Computed values

crystal & space group & case & theory & remark & tantalum-181 axial hyperfine constant (A∥ − a)/2 [MHz] \\
\hline
monoclinic ZrO2 & P21/c & complex formed by a chlorine atom occupying an oxygen lattice site and a tantalum atom occupying a zirconium lattice site (Cl_O–Ta_Zr), charge -1, spin 1/2, on the O site with 3 Zr at a mean 2.09 Å, about C1 symmetry, nucleus: Ta with 6 O at 2.09 to 2.32 Å and 1 Cl at 2.39 Å, part of the defect and with the most spin & HSE06 & transition-metal guests' couplings missed their lab check; this charge is never the stable one; the orbital term is left out, and may be large; the isotropic part lacks core polarization; in a test radical the isotropic part was over 25% off the all-electron value & -52.2 \\